RPBE//rev-vdW-DF2 predicts that the reaction Ru(EtCp)(dmpd)* → Ru(dmpd)* + (EtCp)* on Ru(0001) precovered with 3.8 NH per nm² (1.59 nm² cell, dmpd: 2,4-dimethylpentadienyl) (remark: the saddle is mainly another motion than the bond's breaking; the reactant is unbound in this method, so this means little) has an activation barrier relative to the adsorbed reactant of 1.31 eV.

optB88-vdW//rev-vdW-DF2 gives AlHI2(ads) → AlHI(ads) + I(ads) on Al-terminated Al3Ti(110) (remark: the same calculation in rev-vdW-DF2 missed its lab check) an activation barrier relative to the adsorbed reactant of 0.24 eV and a saddle-point energy with respect to the gaseous reactant of -2.03 eV.

rev-vdW-DF2 gives *N2H4 → *NH2NH + *H over Mo(110) (remark: this method missed its lab check) an activation barrier relative to the adsorbed reactant of 0.58 eV and a saddle-point energy with respect to the gaseous reactant of -1.15 eV.

optB88-vdW//rev-vdW-DF2 predicts that the reaction SiHN(C(CH3)(NCH3))(CH3)* → Me-amd* + SiH* on Ni(111) (Me-amd: N,N'-dimethylacetamidinate) (remark: the same calculation in rev-vdW-DF2 missed its lab check) has an activation barrier relative to the adsorbed reactant of 0.20 eV.

r²SCAN+rVV10//rev-vdW-DF2 gives the surface reaction CH4* → CH3* + H* on the Si-terminated MnP-type RhSi(011) surface (axes b < a < c) (remark: the same calculation in rev-vdW-DF2 missed its lab check) an activation barrier relative to the adsorbed reactant of 1.13 eV and a saddle-point energy with respect to the gaseous reactant of 0.95 eV.

RPBE//rev-vdW-DF2 gives *CH3C(C)OH → *CH2C(C)OH + *H over Cu(111) an activation barrier relative to the adsorbed reactant of 1.97 eV.

rev-vdW-DF2 gives *CH2CNHCH → *CH2CNHC + *H over Co(0001) (remark: this method missed its lab check) an activation barrier relative to the adsorbed reactant of 0.58 eV.

r²SCAN+rVV10//rev-vdW-DF2 predicts that the transfer of the cyclopentadienyl ring from adsorbed CpAl(N(CH3)2)2 to the Al/Ir-terminated IrAl(110) surface to leave adsorbed Al(N(CH3)2)2 (remark: the same calculation in rev-vdW-DF2 missed its lab check; the barrier may be too low, as DFT didn't follow the whole path) has an activation barrier relative to the adsorbed reactant of 0.60 eV and a saddle-point energy with respect to the gaseous reactant of -3.61 eV.

r²SCAN+rVV10//rev-vdW-DF2 gives the reaction CH4* → CH3* + H* on Si-terminated ZrSi2(021) (axes c < a < b) (remark: the same calculation in rev-vdW-DF2 missed its lab check) an activation barrier relative to the adsorbed reactant of 1.26 eV and a saddle-point energy with respect to the gaseous reactant of 1.13 eV.

rev-vdW-DF2 gives MoO2I(ads) → MoO2(ads) + I(ads) on Si-terminated Mo3Si(110) (remark: this method missed its lab check; the saddle is mainly another motion than the bond's breaking) an activation barrier relative to the adsorbed reactant of 0.44 eV.

r²SCAN+rVV10//rev-vdW-DF2 predicts that the reaction BC* → B* + C* on Ni-terminated δ-Ni2Si(100) (axes b < a < c) (remark: the same calculation in rev-vdW-DF2 missed its lab check) has an activation barrier relative to the adsorbed reactant of 1.49 eV.

optB88-vdW//rev-vdW-DF2 gives the reaction cyclo[CCHCHCHCH]* → CHCHCHCHC* on Si-terminated tetragonal MoSi2(112) (remark: the same calculation in rev-vdW-DF2 missed its lab check; the barrier may be too low, as DFT didn't follow the whole path) an activation barrier relative to the adsorbed reactant of 0.81 eV.

RPBE//rev-vdW-DF2 predicts that the elementary step Al(N(CH3)2)Cl* → AlCl* + N(CH3)2* over γ-TiAl(110) with Al termination has an activation barrier relative to the adsorbed reactant of 0.85 eV.

RPBE//rev-vdW-DF2 gives CHC(O)O* dissociation into CO2* and CH* on Ir(111) an activation barrier relative to the adsorbed reactant of 0.65 eV.

optB88-vdW//rev-vdW-DF2 gives the reaction SiHI2* → SiHI* + I* on Ni/Si-terminated NiSi(111) (remark: the same calculation in rev-vdW-DF2 missed its lab check) an activation barrier relative to the adsorbed reactant of 0.10 eV.

optB88-vdW//rev-vdW-DF2 predicts that the reaction CCCCC* → CCCC* + C* on Si-terminated NbSi2(10-12) (remark: the same calculation in rev-vdW-DF2 missed its lab check; the surface itself rearranges) has an activation barrier relative to the adsorbed reactant of 1.33 eV.

rev-vdW-DF2 gives splitting of chemisorbed or physisorbed CHCC into CH* + C2* on aluminum-terminated θ-CuAl2(001) (remark: this method missed its lab check; the surface itself rearranges) an activation barrier relative to the adsorbed reactant of 1.29 eV.

optB88-vdW//rev-vdW-DF2 gives the reaction Rh(PF3)2* → Rh(PF3)* + PF3* on Rh(211) (remark: the same calculation in rev-vdW-DF2 missed its lab check; the saddle is mainly another motion than the bond's breaking) an activation barrier relative to the adsorbed reactant of 0.11 eV.

RPBE//rev-vdW-DF2 gives Al(CH3O)Cl2(ads) → Al(CH3O)Cl(ads) + Cl(ads) on Al-terminated Al3Ta(110) (remark: the top lies below the separated reactants or products) an activation barrier relative to the adsorbed reactant of 0.45 eV and a saddle-point energy with respect to the gaseous reactant of -1.40 eV.

RPBE//rev-vdW-DF2 gives the surface reaction CH3C(CH)NCCHN_ads → CH3C(CH)NC_ads + HCN_ads at the Co/Si-terminated (100) surface of CoSi an activation barrier relative to the adsorbed reactant of 1.08 eV.

RPBE//rev-vdW-DF2 predicts that N(CH3)3 transfer from adsorbed AlH3(N(CH3)3) to the W(110) surface (leaving adsorbed AlH3) (remark: the barrier may be too low, as DFT didn't follow the whole path; it probably has a faster way to split) has an activation barrier relative to the adsorbed reactant of 1.56 eV and a saddle-point energy with respect to the gaseous reactant of -1.37 eV.

RPBE//rev-vdW-DF2 predicts that *Pt(CH2CHCH2) → *Pt(CH2CHCH) + *H over Pt(111) (remark: the barrier may be too low, as DFT didn't follow the whole path) has an activation barrier relative to the adsorbed reactant of 0.97 eV.

optB88-vdW//rev-vdW-DF2 gives the formation of SiH2* and an adsorbed iodine atom from SiH2I* on silicon-terminated C49-type TiSi2(021) (Miller indices for a < c < b) (remark: the same calculation in rev-vdW-DF2 missed its lab check) an activation barrier relative to the adsorbed reactant of 0.45 eV.

rev-vdW-DF2 gives the reaction Ta(N(CH3)2)3(NH2)* → Ta(N(CH3)2)3* + NH2* on N-terminated ε-TaN(10-11) (remark: this method missed its lab check; a much lower path may exist) an activation barrier relative to the adsorbed reactant of 1.31 eV.

rev-vdW-DF2 predicts that COH* dissociation into OH* and C* on the N/Ti-terminated TiN(100) surface (remark: this method missed its lab check) has an activation barrier relative to the adsorbed reactant of 0.32 eV.

optB88-vdW//rev-vdW-DF2 predicts that dissociation of adsorbed CH3OH into adsorbed CH2OH and an adsorbed H atom on Si-terminated IrSi(011) (axes b < a < c) (remark: the same calculation in rev-vdW-DF2 missed its lab check) has an activation barrier relative to the adsorbed reactant of 1.53 eV and a saddle-point energy with respect to the gaseous reactant of 0.58 eV.

r²SCAN+rVV10//rev-vdW-DF2 predicts that CH3C(CH2)N(ads) → CH2C(CH2)N(ads) + H(ads) on Si-terminated TaSi2(10-12) (remark: the same calculation in rev-vdW-DF2 missed its lab check; the surface itself rearranges) has an activation barrier relative to the adsorbed reactant of 1.43 eV.

rev-vdW-DF2 predicts that the reaction Hf(N(CH3)2)2(NH2)* → Hf(HN(CH3)2)(N(CH3)2)(NH)* on Hf/N-terminated HfN(100) (remark: this method missed its lab check; the program warned about an electronic state) has an activation barrier relative to the adsorbed reactant of 1.14 eV.

r²SCAN+rVV10//rev-vdW-DF2 gives the reaction CHCCH* → CHC* + CH* on Si-terminated PtSi(011) (axes b < a < c) (remark: the same calculation in rev-vdW-DF2 missed its lab check) an activation barrier relative to the adsorbed reactant of 3.09 eV.

r²SCAN+rVV10//rev-vdW-DF2 predicts that the reaction MoN(CO)2* → MoN(CO)* + CO* on Mo/N-terminated β-Mo2N(001) (remark: the same calculation in rev-vdW-DF2 missed its lab check; the barrier may be far too high, as the path may not begin at the reactant's lowest pose; the saddle is mainly another motion than the bond's breaking) has an activation barrier relative to the adsorbed reactant of 0.74 eV.

RPBE//rev-vdW-DF2 gives CCCCC(ads) → CCCC(ads) + C(ads) on Al-terminated RuAl(100) (remark: a much lower path may exist) an activation barrier relative to the adsorbed reactant of 2.08 eV.

r²SCAN+rVV10//rev-vdW-DF2 gives the reaction AlH2(Cp)* → AlH2* + (Cp)* on Al/Co-terminated CoAl(110) (remark: the same calculation in rev-vdW-DF2 missed its lab check; the energy of spin polarization is rev-vdW-DF2's; the program warned about an electronic state; the slab's lower magnetic state isn't used) an activation barrier relative to the adsorbed reactant of 0.74 eV and a saddle-point energy with respect to the gaseous reactant of -3.80 eV.